Computed values

[HSE06] interstitial O near the interface of amorphous Al2O3 on amorphous InGaZnO4, 3.9 Å into the amorphous InGaZnO4 from interface 1, bonded to 1 Ga + 2 O at charge +2, bonded to 1 Ga + 2 In at charge -2 (remark: one site in one model; its depth differs with its charge): net magnetic moment (spin only) in charge state +2 = 0.00 Bohr magnetons, shortest bond distance from the O atom, to a neighboring O, charge state +2 = 1.384 angstrom, IAO atomic charge of O for the defect in charge state +2 = 0.01 e
[HSE06] H interstitial near the Si3N4–Si(001) interface, depth of 1.5 Å in amorphous Si3N4 from interface 1, 1 N neighbor(s) in charge state +1, 1 Si neighbor(s) in charge state -1 (remark: one site in one model): net magnetic moment (spin only) in charge state -1 = 0.00 Bohr magnetons, nearest-neighbor distance of the H atom, to Si, charge state -1 = 1.5 angstrom, IAO atomic charge of H for the defect in charge state -1 = -0.24 e
[HSE06] C vacancy near the interface of SiO2 on 4H-SiC(1-100), in 4H-SiC, 5.6 Å from interface 1, site coordinated by 4 Si (remark: one site in one model): net magnetic moment (spin only) in charge state 0 = 0.00 Bohr magnetons, smallest Si-Si interatomic distance across the vacant site (charge state 0) = 2.62 angstrom
[HSE06] interstitial O near the interface of amorphous HfO2 on amorphous SiO2, 0.7 Å into the amorphous SiO2 from interface 2, bonded to 1 Hf + 1 Si at charge 0, bonded to 2 Hf + 1 Si at charge -2 (remark: one site in one model; the defect moves or rebonds away from this site): net magnetic moment (spin only) in charge state 0 = 0.00 Bohr magnetons, nearest-neighbor distance of the O atom, to Si, charge state 0 = 1.624 angstrom, IAO atomic charge of O for the defect in charge state 0 = -0.82 e
[HSE06] silicon substituting for hafnium near the interface of amorphous HfO2 on amorphous InGaZnO4, z = 2.5 Å into a-HfO2 (z = 0 at interface 2), bonding neighbors: 6 O (remark: one site in one model): net magnetic moment (spin only) in charge state +1 = 1 Bohr magnetons, nearest-neighbor distance of the Si atom, to O, charge state +1 = 1.615 angstrom, IAO atomic charge of Si for the defect in charge state +1 = 1.70 e, largest atomic Hirshfeld spin population, on O, charge state +1 = 0.53 Bohr magnetons
[HSE06+D3(BJ)] an S vacancy near the interface of amorphous HfO2 on monolayer WS2, 1.5 Å into the monolayer WS2 from interface 1, at a site bonded to 3 W (remark: one site in one model): net magnetic moment (spin only) in charge state -2 = 0.00 Bohr magnetons, smallest W-W interatomic distance across the vacant site (charge state -2) = 2.84 angstrom
[HSE06] missing O atom with 2 H atoms added, near the boundary of amorphous Al2O3 on amorphous InGa3Zn2O8, z = 0.4 Å into amorphous Al2O3, with z = 0 at interface 2 (remark: one site in one model): net magnetic moment (spin only) in charge state 0 = 0.00 Bohr magnetons
[HSE06] Si vacancy near the interface of pseudomorphic Si0.75Ge0.25 on Si(001), 7.6 Å from interface 1 on the Si0.75Ge0.25 side, at a site with 1 Ge and 3 Si nearest neighbours (remark: one site in one model): net magnetic moment (spin only) in charge state -2 = 0.00 Bohr magnetons, minimum Si-Ge distance across the vacancy (q = -2) = 2.67 angstrom
[HSE06] Ru_S point defect in suspended monolayer 2H-MoS2 (remark: such sites, shapes and spins missed their lab check): overall spin moment when the charge is +1 = 3 Bohr magnetons, d_min(Ru–Mo) in charge state +1 = 2.66 angstrom, net atomic charge of Ru from Bader analysis, charge state +1 = 0.32 e, overall spin moment when the charge is 0 = 2 Bohr magnetons, d_min(Ru–Mo) in charge state 0 = 2.65 angstrom, net atomic charge of Ru from Bader analysis, charge state 0 = 0.13 e
[HSE06] intralayer interstitial Ti in free-standing monolayer WS2 (2H phase) (remark: the same atoms are lower as another defect; such sites, shapes and spins missed their lab check): overall spin moment when the charge is +1 = 3 Bohr magnetons, d_min(Ti–S) in charge state +1 = 2.26 angstrom, net atomic charge of Ti from Bader analysis, charge state +1 = 1.54 e, overall spin moment when the charge is 0 = 2 Bohr magnetons, d_min(Ti–S) in charge state 0 = 2.26 angstrom, net atomic charge of Ti from Bader analysis, charge state 0 = 1.54 e
[HSE06] interstitial Si inside the layer in free-standing monolayer MoSi2N4 (remark: the same atoms are lower as another defect; such sites, shapes and spins missed their lab check): overall spin moment when the charge is +2 = 2 Bohr magnetons, overall spin moment when the charge is +1 = 3 Bohr magnetons, overall spin moment when the charge is 0 = 2 Bohr magnetons, overall spin moment when the charge is -1 = 1 Bohr magnetons
[HSE06] interstitial H near the interface of HfO2/SiO2 on Si(110), 0.1 Å into the amorphous SiO2 from interface 3, the second interface of SiO2 with HfO2, bonded to 1 O at charge +1, bonded to 2 Hf at charge -1 (remark: one site in one model): net magnetic moment (spin only) in charge state +1 = 0.00 Bohr magnetons, nearest-neighbor distance of the H atom, to O, charge state +1 = 1 angstrom, IAO atomic charge of H for the defect in charge state +1 = 0.40 e
[HSE06] a Si dangling bond (backed by three N) with added H near the interface of SiO2 on Si3N4 (model 2), 2.4 Å into the amorphous Si3N4 from interface 2 (remark: one site in one model): net magnetic moment (spin only) in charge state 0 = 0.00 Bohr magnetons
[HSE06] vacancy of S in free-standing monolayer WSSe (Janus 2H) (remark: such sites, shapes and spins missed their lab check): overall spin moment when the charge is +1 = 1 Bohr magnetons, overall spin moment when the charge is 0 = 0.0 Bohr magnetons, overall spin moment when the charge is -1 = 1 Bohr magnetons
[HSE06] V_N defect in the interface region of SiO2 on GaN(1-100), 0.6 Å from interface 2 on the GaN side, at a site with 3 Ga and 1 Si nearest neighbours (remark: one site in one model): net magnetic moment (spin only) in charge state -1 = 0.00 Bohr magnetons, minimum Si-Ga distance across the vacancy (q = -1) = 2.52 angstrom
[HSE06] Re on Mo's site beside an adatom of H in free-standing monolayer 2H-MoSe2 (remark: the same atoms are lower as another defect; such sites, shapes and spins missed their lab check): overall spin moment when the charge is +2 = 0.0 Bohr magnetons, d_min(Re–Se) in charge state +2 = 2.49 angstrom, net atomic charge of Re from Bader analysis, charge state +2 = 0.68 e, d_min(H–Se) in charge state +2 = 1.67 angstrom, height of the H atom above the outermost atomic plane (q = +2) = 0.16 angstrom, net atomic charge of H from Bader analysis, charge state +2 = -0.06 e